{"compound": "BaPt₃Zn₂(100) surface", "space_group": "Cmcm, #63", "method": "r2SCAN+rVV10", "surface energy [J/m2]": 1.18}
{"compound": "MgGaAsTe(110) surface", "space_group": "Pca2₁, #29", "method": "r2SCAN+rVV10", "surface energy [J/m2]": 0.57}
{"compound": "La₄ThPo₅(100) surface", "space_group": "I4/m, #87", "method": "r2SCAN", "surface energy [J/m2]": 0.52}
{"compound": "Be4SiP4", "space_group": "P-43m", "system": "(221) surface", "method": "r2SCAN", "surface energy [J/m2]": 0.88}